Q: What does GGA-PBEsol give for the monoclinic P21/c phase of Hf0.5Zr0.5O2 with 3.12 cat.% Sr, a compensating O-vacancy site fraction of 1.56% and an uncompensated one of 1.56% (stress-free, one quasi-random Zr16Hf15SrO62 cell) (remark: not checked against measurements)?
A: The mean strain-clamped static permittivity, electronic plus ionic is 19.7, the ⟨ε_∞⟩ is 5.35, the lowest principal static dielectric constant at constant strain is 16.1, the intermediate principal static κ at fixed strain is 20.7 and the largest principal static ε_r at constant strain is 22.4.

Q: What does r²SCAN give for a Zn atom (bonded to 5 O; 3.85 Å from the defect) at an O vacancy (charge +2; the missing O was bonded to 1 Ga and 2 Zn; nearest metals Zn at 2.1 Å, Ga at 2.1 Å, Zn at 2.9 Å, In at 2.9 Å and Ga at 3.1 Å) in melt-quenched amorphous InGaZnO4 (quench rate 3 K/ps) (remark: not checked against measurements; a learned potential made the glass; includes a lasting rearrangement of the glass; without the cell's charged background, about 0.2 eV higher per unit of positive charge; with the core hole its sign may differ)?
A: The initial-state Zn 1s core-level shift (CLS) from the mean Zn binding energy in the defect-free film is 0.14 eV and the Zn 1s binding energy shift in the initial-state approximation, relative to the same atom without the defect is -0.04 eV.

Q: What does rev-vdW-DF2 give for the reaction N2H4* → NH2NH* + H* on Rh(211) precovered with 1.7 hfac per nm² (1.78 nm² cell, hfac: hexafluoroacetylacetonate) (remark: the layer has a lower arrangement that the search missed; the barrier may be too high, as the path starts above the reactants' lowest state; the layer rearranges into a higher form than its reference, and a lower one may exist; the search may have missed a lower arrangement of the layer)?
A: The nitrogen-hydrogen distance in the activated complex (bond being broken) is 1.65 Å, the transition-state imaginary-mode wavenumber with immobile slab atoms, sign dropped is 893 cm-1, the Bader charge on the adsorbate in the transition state (net) is 0.05 e and the ZPE(TS) − ZPE(reactant state) is -0.27 eV.

Q: What does HSE06 on r2SCAN geometries give for an O atom (bonded to 2 Ga and 2 Zn; 3.35 Å from the defect) at interstitial H (charge +1; as a hydroxyl; nearest metals Zn at 2.4 Å, Zn at 2.4 Å, Zn at 2.6 Å, Ga at 2.8 Å and Zn at 2.8 Å) in amorphous In-Ga-Zn oxide (In:Ga:Zn = 1:3:6) (remark: such values missed their lab check; a learned potential made the glass; includes a lasting rearrangement of the glass)?
A: The C_Q (e²qQ/h) of ¹⁷O is 2.80 MHz.

Task: estimate the HSE result for a vacancy of Si next to interstitial H in alpha-quartz SiO2 [P3221] (net spin 2 μB at charge +1 and 1 μB at charge 0) (remark: such values missed their lab check).
Answer: reorganization energy in charge state 0, from the optimized geometry of charge state +1 4.24 eV

Q: What does r²SCAN give for an ordered alloy with Bi on 1 of 8 P sites in InP [F-43m] (neutral In8P7Bi cell of symmetry F-43m) (remark: good to about 1 Å³)?
A: The misfit volume per Bi solute atom with respect to the pure host is 22.3 Å³.

Q: What does rev-vdW-DF2 give for H2O adsorbed on Si-terminated PtSi(011) (axes b < a < c) precovered with 15.8 Si per nm² (1.58 nm² cell) (remark: the surface itself rearranges; the search may have missed a lower arrangement of the layer)?
A: The nearest surface Si distance from adsorbate O is 2.05 Å and the longest oxygen-hydrogen bond length in the adsorbate is 1.00 Å.

Q: What does HISS give for an O vacancy near the interface of amorphous ZrO2 on amorphous Al2O3 (3.2 Å into the amorphous ZrO2 from interface 1, at a site bonded to 3 Zr) (remark: one site in one model; a lower structure may be missing; the same calculation in HSE06 missed its lab check)?
A: The effective electron correlation energy, U_eff, of the defect in charge state +1 is -0.07 eV.

Task: estimate the r2SCAN+rVV10 result for a shorted capacitor of polar (Pca21) Hf0.5Zr0.5O2 (111) between Rh(111) electrodes (6 cation planes thick, ordered alloy, fcc Rh strained to fit the film, abrupt single-domain model, polarization counted from cubic fluorite, with 1/2 F added for each outermost cation at its top interface, polarized away from the top interface, at the interface that the polarization points away from) (remark: not checked against measurements).
Answer: 2D density of Zr(film)···Rh(electrode) close contacts 6.6 per nm², minimum Zr(film)–Rh(electrode) interatomic distance d_min 3.62 Å and mean interfacial bond length between film Zr and electrode Rh 3.66 Å

Q: What does HISS give for a vacant O site near the interface of the ZrO2/SiO2 stack on the (001) face of Si (2.3 Å into the amorphous SiO2 from interface 3, the second interface of SiO2 with ZrO2, at a site bonded to 2 Si) (remark: one site in one model; includes a wider rearrangement of the stack; not converged with the cell's size; the same calculation in HSE06 missed its lab check)?
A: The thermodynamic transition level ε(+2/0) relative to the Si valence band maximum is 0.23 eV.

Q: What does transition-state theory on rev-vdW-DF2//r2SCAN+rVV10 give for the reaction SiH3CH3(g) + H* → SiH2CH3* + H2(g) (exchange with a surface group; the two bonds swap partners) at a surface Ge atom on (2×1) phase of H-covered Ge(001) (2.56 nm² cell) (remark: not checked against measurements)?
A: The common logarithm of the barrier-crossing frequency per free site, in s⁻¹, from the gas at 1 Torr and 300 °C is -14.4, the common logarithm of the barrier-crossing frequency per free site, in s⁻¹, from the gas at 1 Torr and 400 °C is -11.8, the common logarithm of the barrier-crossing frequency per free site, in s⁻¹, from the gas at 1 Torr and 500 °C is -9.9, the log10(k/s⁻¹) from the adsorbed state at 300 °C is -5.7, the log10(k/s⁻¹) from the adsorbed state at 400 °C is -3.0 and the log10(k/s⁻¹) from the adsorbed state at 500 °C is -0.9.

Task: estimate the RPBE on r2SCAN geometries result for Sn-for-Ti substitution in amorphous Ti35Al15N50 (mean over sites) (remark: not checked against measurements; a learned potential made the glass; some hops don't start from their lowest state; some hops end in hardly any well; sites were chosen for an easy hop of the host's atom).
Answer: hopping barrier to a neighbouring vacant Ti site 0.69 eV

Task: estimate the LAK on r2SCAN geometries result for an O atom (bonded to 3 In; 3.94 Å from the defect) at interstitial H (charge -1; as H on metal; nearest metals In at 1.9 Å, In at 2.2 Å, Ga at 2.8 Å, Zn at 2.9 Å and In at 2.9 Å) in a-InGaZnO (In:Ga:Zn = 3:1:1) (remark: such values missed their lab check; a learned potential made the glass; usually not the lowest form at this charge).
Answer: C_Q (e²qQ/h) of ¹⁷O 3.39 MHz

Q: What does RPBE on r2SCAN+rVV10 geometries give for a zero-bias junction of FE Hf0.5Zr0.5O2(001) (Pca2_1) with N-terminated WN(0001) on both sides (8 cation planes thick, ordered alloy, NiAs-type WN strained to fit the film, abrupt single-domain model, polarization counted from cubic fluorite) (remark: not checked against measurements; the electrode is strained by up to 7.2%; the relaxation didn't fully converge; an electrode reconstructed)?
A: The through-thickness electric field in the film (positive along P, negative against it) is 10.6 MV/cm.

Q: What does GGA-PBEsol give for antipolar orthorhombic Pbca Hf0.5Zr0.5O2 with a strontium cation fraction of 3.12% and a compensating oxygen-vacancy concentration of 1.56% of O sites (clamped to the polar phase's (111) plane at +3% biaxial strain, in its own lowest orientation, one quasi-random Zr16Hf15SrO63 cell) (remark: not checked against measurements)?
A: The shortest pseudocubic lattice parameter is 5.102 Å, the intermediate pseudocubic lattice parameter is 5.138 Å and the largest of the three pseudocubic cell lengths is 5.311 Å.

Q: What does HSE give for an O vacancy near the interface of HfO2/SiO2 on Si(001) (model 2) (3.7 Å into the amorphous HfO2 from interface 3, the second interface of SiO2 with HfO2, at a site bonded to 3 Hf) (remark: one site in one model)?
A: The total spin magnetization in charge state +2 is 0.00 Bohr magnetons and the minimum Hf–Hf distance across the vacancy (q = +2) is 3.75 Å.